DFT results

C2N4Ti3W3 (P63/mmc, no. 194) by r2SCAN => atomic volume 9.9 Å3/atom
B2Ca3N4 (Cmce, no. 64) by r2SCAN => theoretical density 2.53 g/cm^3, decomposition energy (negative if stable) -68 meV per atom, atomization energy per atom 5.56 eV/atom [measured: B2Ca3N4 (β, cubic, Im-3m): density = 2.511 g/cm³ (calculated from X-ray cell)]